Calculated properties

When one Cl2 molecule in a-GeSe2 (static structure, most stable location in one simulation box, center-to-nearest-atom distance in undisturbed glass: 3.25 Å, shortest contact: Cl···Se 2.69 Å) is calculated with r2SCAN+rVV10 (remark: a learned potential made the glass; for the intact gas, which may also react with the glass; the gas is partly an ion, which semilocal DFT favours), the harmonic wavenumber of the guest with the glass held still (highest mode) is 280 cm-1, the harmonic wavenumber of the guest with the glass held still (2nd highest mode) is 180 cm-1, the harmonic wavenumber of the guest with the glass held still (3rd highest mode) is 150 cm-1, the harmonic wavenumber of the guest with the glass held still (4th highest mode) is 80 cm-1, the harmonic wavenumber of the guest with the glass held still (5th highest mode) is 70 cm-1 and the harmonic wavenumber of the guest with the glass held still (6th highest mode) is 50 cm-1.
When one triplet O2 molecule in a-Y2Si2O7 (static structure, most stable location in one simulation box, center-to-nearest-atom distance in undisturbed glass: 2.44 Å, shortest contact: O···Y 2.51 Å) is calculated with r2SCAN+rVV10 (remark: a learned potential made the glass; the search can miss sites where the gas takes an electron or reacts), the harmonic wavenumber of the guest with the glass held still (highest mode) is 1520 cm-1, the harmonic wavenumber of the guest with the glass held still (2nd highest mode) is 250 cm-1, the harmonic wavenumber of the guest with the glass held still (3rd highest mode) is 230 cm-1, the harmonic wavenumber of the guest with the glass held still (4th highest mode) is 210 cm-1, the harmonic wavenumber of the guest with the glass held still (5th highest mode) is 170 cm-1 and the harmonic wavenumber of the guest with the glass held still (6th highest mode) is 140 cm-1.
When one HF molecule in SiN:H (Si-rich, amorphous, H content 13 at.%, model Si52N56H16) (static structure, most stable location in one simulation box, center-to-nearest-atom distance in undisturbed glass: 1.1 Å, shortest contact: H···N 1.57 Å) is calculated with r2SCAN+rVV10 (remark: the glass is a bond-switching model; for the intact gas, which may also react with the glass), the harmonic wavenumber of the guest with the glass held still (highest mode) is 2590 cm-1, the harmonic wavenumber of the guest with the glass held still (2nd highest mode) is 1000 cm-1, the harmonic wavenumber of the guest with the glass held still (3rd highest mode) is 980 cm-1, the harmonic wavenumber of the guest with the glass held still (4th highest mode) is 270 cm-1, the harmonic wavenumber of the guest with the glass held still (5th highest mode) is 150 cm-1 and the harmonic wavenumber of the guest with the glass held still (6th highest mode) is 90 cm-1.
We ran r2SCAN+rVV10 on one NH3 molecule in amorphous GeS2 (at one cell's bottleneck, centred 2.59 Å from the nearest atom of the undisturbed glass, closest contact H to S 2.41 Å, at the transition state) (remark: a learned potential made the glass; one of the path's saddles is unconfirmed, so the barrier may be too low; a lower path may be missing) and found that its harmonic wavenumber of the guest with the glass held still (7th highest mode) is 370 cm-1, its harmonic wavenumber of the guest with the glass held still (8th highest mode) is 320 cm-1, its harmonic wavenumber of the guest with the glass held still (9th highest mode) is 210 cm-1, its harmonic wavenumber of the guest with the glass held still (10th highest mode) is 180 cm-1 and its harmonic wavenumber of the guest with the glass held still (11th highest mode) is 130 cm-1.
We ran r2SCAN+rVV10 on one N2 molecule in a-Hf2Si2O5N2 (at the transition state in the bottleneck of one simulation cell, centered 1.81 Å from the nearest atom of the unperturbed glass, shortest contact N···Hf 2.11 Å) (remark: a learned potential made the glass; bonds of the glass change; for the intact gas, which may also react with the glass) and found that its harmonic wavenumber of the guest with the glass held still (highest mode) is 2400 cm-1, its harmonic wavenumber of the guest with the glass held still (2nd highest mode) is 540 cm-1, its harmonic wavenumber of the guest with the glass held still (3rd highest mode) is 360 cm-1, its harmonic wavenumber of the guest with the glass held still (4th highest mode) is 330 cm-1 and its harmonic wavenumber of the guest with the glass held still (5th highest mode) is 250 cm-1.
We ran r2SCAN+rVV10 on one CH4 molecule in a-As2Se3 (at the transition state in the bottleneck of one simulation cell, centered 2.2 Å from the nearest atom of the unperturbed glass, shortest contact H···As 2.57 Å) (remark: a learned potential made the glass; one of the path's saddles is unconfirmed, so the barrier may be too low; a lower path may be missing) and found that its harmonic wavenumber of the guest with the glass held still (13th highest mode) is 230 cm-1 and its harmonic wavenumber of the guest with the glass held still (14th highest mode) is 160 cm-1.
We ran r2SCAN+rVV10 on one Ne atom in amorphous LaAlO3 (at one cell's lowest site, centred 2.43 Å from the nearest atom of the undisturbed glass, closest contact Ne to O 2.57 Å, at rest) (remark: a learned potential made the glass) and found that its harmonic wavenumber of the guest with the glass held still (highest mode) is 230 cm-1, its harmonic wavenumber of the guest with the glass held still (2nd highest mode) is 210 cm-1 and its harmonic wavenumber of the guest with the glass held still (3rd highest mode) is 160 cm-1.
We ran r2SCAN+rVV10 on one H2O molecule in a-La2Si2O7 (static structure, most stable location in one simulation box, center-to-nearest-atom distance in undisturbed glass: 1.25 Å, shortest contact: H···O 1.49 Å) (remark: a learned potential made the glass; bonds of the glass change; for the intact gas, which may also react with the glass; counted from a lower form of the glass) and found that its harmonic wavenumber of the guest with the glass held still (highest mode) is 2770 cm-1, its harmonic wavenumber of the guest with the glass held still (2nd highest mode) is 2640 cm-1, its harmonic wavenumber of the guest with the glass held still (3rd highest mode) is 1550 cm-1, its harmonic wavenumber of the guest with the glass held still (4th highest mode) is 1130 cm-1, its harmonic wavenumber of the guest with the glass held still (5th highest mode) is 1020 cm-1 and its harmonic wavenumber of the guest with the glass held still (6th highest mode) is 880 cm-1.